Simulation summary

According to r²SCAN, cadmium on the scandium site (site 2 of 2) in Ga12Sc3Zr in P4/mmm, No. 123 (1 in 6) has a lattice constant a of 4.061 Å, a lattice constant c of 16.77 Å, a mean distance from the doped site to its 12 nearest neighbours of 3.094 Å and a change in volume per atom of 2.175 %.

According to r²SCAN, Bi2CaIn3 in C2/c, No. 15 has a density of states within about 0.4 eV of the Fermi level of 0.364 states/eV per atom.

According to r²SCAN+rVV10, neutral hydrogen in an interstitial position in Cr3GaHfSe8 in R3m, No. 160 (26-atom cell) (remark: doubtful: the moment doesn't fit the electron count, so bands are partly filled on this k-mesh) has a calculated gap between filled and empty levels of 0.000 eV.

According to HSE06, indium on the silver site in AgLa5Mg4 in P4/mmm, No. 123 (1 in 4) has a density of states within about 0.4 eV of the Fermi level of 0.868 states/eV per atom.